{"formula": "Cd2TiO4", "sg": "Fd-3m", "case": "neutral missing Cd atom (VCd), cadmium chemical potential at its upper limit", "xc": "r2SCAN", "ΔE_f [eV]": 5.0}
{"formula": "HoOsGeH", "sg": "P4/nmm", "xc": "HSE06", "remark": "4f levels left out", "theoretical band gap E_g [eV]": 0.0}
{"formula": "B20 ruthenium monosilicide", "case": "temperature: 300", "xc": "scattering in proportion to the density of states in r²SCAN with spin-orbit coupling", "thermopower of the undoped material at room temperature with DOS-proportional scattering [μV/K]": 193}
{"formula": "Sm3RuGa3", "sg": "Cmcm", "xc": "r²SCAN+rVV10", "shear modulus [GPa]": 43, "modulus of elasticity [GPa]": 109}
{"formula": "Ta5Ga2C3", "sg": "R-3m", "case": "(0001)-oriented surface", "xc": "r2SCAN", "surface energy γ [J/m^2]": 2.5}
{"formula": "CaRh3B2", "sg": "P6/mmm", "case": "(11-21) surface", "xc": "r2SCAN", "vacuum work function [eV]": 3.6}
{"formula": "Bi2Ge3S6", "sg": "R3m", "xc": "r²SCAN+rVV10", "volume [Å³/atom]": 23}
{"formula": "TaVO5", "sg": "C2/c", "xc": "r²SCAN+U", "magnetic moment [Bohr magnetons per atom]": 0.0}
{"formula": "FeAl (iron monoaluminide)", "sg": "Pm-3m", "case": "non-spin-polarized", "xc": "r2SCAN", "magnetic moment [Bohr magnetons per atom]": 0.0}
{"formula": "Sr3Ac2Sn4", "sg": "Pnma", "case": "non-spin-polarized", "xc": "r²SCAN+rVV10", "formation enthalpy [eV atom⁻¹]": -0.9}
{"formula": "ScGa17O18(AsO4)6", "sg": "P1", "xc": "r²SCANh", "magnetic moment [Bohr magnetons per atom]": 0.0}
{"formula": "LaPd2In2", "sg": "P2_1/m", "case": "(102)-oriented surface", "xc": "r2SCAN", "surface energy γ [J/m^2]": 1.0}
{"formula": "Zr5N6", "sg": "P63/mcm", "xc": "r2SCAN", "Wulff-averaged surface energy [J/m^2]": 1.68, "dominant facet family's share of the equilibrium crystal shape (ECS) area [%]": 56, "flatness of the equilibrium crystal habit": 1, "Wulff shape elongation": 1.06, "sphericity of the Wulff shape": 0.95, "ΔE_f (5 nm particle) [eV atom⁻¹]": -1.586}
{"formula": "KLi2AsSe4", "sg": "I-42m", "xc": "DD-r²SCANH with spin-orbit coupling", "theoretical band gap E_g [eV]": 2.3}
{"formula": "MnCu3Si8P12", "sg": "P1", "xc": "r2SCAN", "formation enthalpy [eV atom⁻¹]": -0.3}
{"formula": "Tl2PbBi", "sg": "P4mm", "case": "(102)-oriented surface", "xc": "r2SCAN", "surface energy γ [J/m^2]": 0.3}